At the r2SCAN+rVV10 on rescaled r2SCAN geometries level, H trapped at a vacancy of Sc in ScAl in Pm-3m (H next to 2 Al and 3 Sc, including the vacancy's formation, H taken from H2 gas, removed Sc referred to the pure element) (remark: not checked against measurements) shows a dissolution energy neglecting zero-point vibrations of 1.42 eV and a zero-point-corrected dissolution energy (zero-point term from r²SCAN) of 1.45 eV.
According to r2SCAN+rVV10, one He atom in fluorosilicate glass (SiOF) with 7% F (modelled as Si36F8O68) (at one cell's lowest site, centred 3.01 Å from the nearest atom of the undisturbed glass, closest contact He to F 3.01 Å) (remark: not checked against measurements; the glass is a bond-switching model) has a dissolution energy (referenced to the free gas, negative if favorable) of -0.04 eV and a zero-point correction to the dissolution energy of 0.01 eV.
According to RPBE on r2SCAN geometries, interstitially incorporated B in amorphous Ta<sub>36</sub>Si<sub>14</sub>N<sub>50</sub> (relaxed from the largest voids, mean over sites) (remark: not checked against measurements; a learned potential made the glass; the glass settled further at some sites) has a dissolution energy relative to bulk B of 0.04 eV.
At the DD-PBE0 on r2SCAN geometries level, one Ru interstitial in FSG (SiOF) with 7% F (charge -1, Fermi level at mid-gap, mean over cells' lowest sites) (remark: not checked against measurements; the glass is a bond-switching model) shows a dissolution energy with respect to a free Ru atom of 2.53 eV.
At the optB86b-vdW on r2SCAN geometries level, manganese on the aluminum site (MnAl) in RuAl in Pm-3m, cubic (remark: not checked against measurements) shows a solution energy of Mn relative to bulk Mn and bulk Al of 1.03 eV.
At the optB86b-vdW on r2SCAN geometries level, Cu on N's site in NbN in P-6m2 (remark: not checked against measurements) shows a Cu impurity formation energy, referenced to bulk Cu and N<sub>2</sub> of 8.13 eV.
At the r2SCAN+rVV10 level, one N2 molecule in carbon-doped oxide (SiCOH) with two CH3 for every three Si (amorphous Si<sub>27</sub>C<sub>18</sub>O<sub>45</sub>H<sub>54</sub> model) (at one cell's lowest site, centred 3.12 Å from the nearest atom of the undisturbed glass, closest contact N to H 2.66 Å) (remark: not checked against measurements; the glass is a bond-switching model) shows a dissolution energy (referenced to the free gas, negative if favorable) of -0.27 eV and a zero-point correction to the dissolution energy of 0.02 eV.
According to HSE06 on r2SCAN geometries, interstitially incorporated Cu in amorphous Zr<sub>2</sub>Al<sub>2</sub>O<sub>7</sub> (charge 0, mean over cells' lowest sites) (remark: not checked against measurements; a learned potential made the glass; charge or spin leaves the guest in some cells; the glass settled further in some cells) has a dissolution energy with respect to a free Cu atom of -0.78 eV.
According to PBE0-D3(BJ) on r2SCAN+rVV10 geometries, one He atom in Ta<sub>2</sub>O<sub>5</sub> in the amorphous state (at one cell's lowest site, centred 2.41 Å from the nearest atom of the undisturbed glass, closest contact He to O 2.46 Å) (remark: not checked against measurements; a learned potential made the glass) has a dissolution energy (referenced to the free gas, negative if favorable) of 0.04 eV.
According to PBEsol on rescaled r2SCAN geometries, an interstitial carbon atom (C<sub>i</sub>) in OsAl in Pm-3m, cubic (most stable site, C next to 2 Al and 4 Os, C taken from diamond) (remark: not checked against measurements) has a dissolution energy neglecting zero-point vibrations of 1.57 eV.
At the r2SCAN level, a-SiO<sub>2</sub> with one OH per six Si and one extra Cu atom (charge +1, Fermi level at mid-gap, mean over cells' lowest sites) (remark: not checked against measurements; the glass is a bond-switching model) shows a dissolution energy relative to bulk Cu of 1.59 eV and a dissolution energy with respect to a free Cu atom of -2.30 eV.
At the r2SCAN level, the V_Si–F complex in TiSi<sub>2</sub> in Fddd, orthorhombic (F next to 2 Ti and 1 Si, including the vacancy's formation, F taken from F2 gas, removed Si referred to the pure element) (remark: not checked against measurements) shows a dissolution energy neglecting zero-point vibrations of -0.73 eV and a heat of solution with zero-point correction of -0.72 eV.
According to r2SCAN, interstitially incorporated Mg in amorphous Si<sub>3</sub>N<sub>4</sub> (charge +2, Fermi level at mid-gap, mean over cells' lowest sites) (remark: not checked against measurements; a learned potential made the glass; the guest binds to a flaw of the glass in some cells) has a dissolution energy relative to bulk Mg of -0.32 eV and a dissolution energy with respect to a free Mg atom of -2.03 eV.
At the HSE06 on r2SCAN geometries level, an extra Sc atom in amorphous Si3N4 (charge +3, Fermi level at mid-gap, mean over cells' lowest sites) (remark: not checked against measurements; a learned potential made the glass; the guest binds to a flaw of the glass in some cells; the glass settled further in some cells) shows a dissolution energy with respect to a free Sc atom of -4.51 eV.
According to PBEsol on r2SCAN geometries, interstitially incorporated Ir in amorphous Si<sub>3</sub>N<sub>4</sub> (charge -1, Fermi level at mid-gap, mean over cells' lowest sites) (remark: not checked against measurements; a learned potential made the glass; the guest binds to a flaw of the glass in some cells; the glass settled further in some cells; this method may prefer other sites) has a dissolution energy relative to bulk Ir of 1.90 eV and a dissolution energy with respect to a free Ir atom of -6.48 eV.
At the r2SCAN level, one Sr interstitial in FSG (SiOF) with 7% F (charge +2, Fermi level at mid-gap, mean over cells' lowest sites) (remark: not checked against measurements; the glass is a bond-switching model) shows a dissolution energy relative to bulk Sr of -2.39 eV and a dissolution energy with respect to a free Sr atom of -4.22 eV.
According to PBE0-D3(BJ) on r2SCAN+rVV10 geometries, one NH3 molecule in low-k organosilicate glass (SiCOH) with a 1:1 CH3:Si ratio (Si<sub>22</sub>C<sub>22</sub>O<sub>33</sub>H<sub>66</sub> supercell) (at one cell's lowest site, centred 2.37 Å from the nearest atom of the undisturbed glass, closest contact H to O 2.27 Å) (remark: not checked against measurements; the glass is a bond-switching model) has a dissolution energy (referenced to the free gas, negative if favorable) of -0.38 eV.
At the r2SCAN level, gallium on the titanium site (GaTi) in TiAl<sub>3</sub> in I4/mmm, tetragonal (rich limits set by the pure elements or spontaneous vacancies, ignoring other compounds) (remark: not checked against measurements) shows a Ga impurity formation energy in the Ti-rich limit, referenced to bulk Ga of 2.68 eV and a Ga impurity formation energy in the Al-rich limit, referenced to bulk Ga of 0.93 eV.
According to r2SCAN+rVV10 on r2SCAN geometries, an extra Sb atom in organosilicate glass (SiCOH) with one methyl group to each Si (charge -1, Fermi level at mid-gap, mean over cells' lowest sites) (remark: not checked against measurements; the glass is a bond-switching model) has a dissolution energy relative to bulk Sb of 3.46 eV and a dissolution energy with respect to a free Sb atom of 0.67 eV.
At the PBE0-D3(BJ) on r2SCAN+rVV10 geometries level, one H2 molecule in amorphous Al2O3 (at one cell's lowest site, centred 2.61 Å from the nearest atom of the undisturbed glass, closest contact H to O 2.32 Å) (remark: not checked against measurements; a learned potential made the glass) shows a dissolution energy (referenced to the free gas, negative if favorable) of -0.04 eV.
At the r2SCAN level, germanium on the molybdenum site (GeMo) in MoSi<sub>2</sub> in I4/mmm, tetragonal (remark: not checked against measurements; may not be converged with the cell's size) shows a solution energy of Ge relative to bulk Ge and bulk Mo of 6.28 eV.
At the r2SCAN level, sodium on the silicon site (NaSi) in CoSi<sub>2</sub> in Fm-3m, cubic (remark: not checked against measurements) shows a solution energy of Na relative to bulk Na and bulk Si of 3.51 eV.
According to r2SCAN+rVV10 on r2SCAN geometries, an extra Ru atom in amorphous In2O3 (charge 0, mean over cells' lowest sites) (remark: not checked against measurements; a learned potential made the glass; charge or spin leaves the guest in some cells) has a dissolution energy relative to bulk Ru of 0.62 eV and a dissolution energy with respect to a free Ru atom of -6.05 eV.
At the r2SCAN level, sodium on the zirconium site (NaZr) in ZrN in Fm-3m, cubic (remark: not checked against measurements) shows a solution energy of Na relative to bulk Na and bulk Zr of 1.85 eV.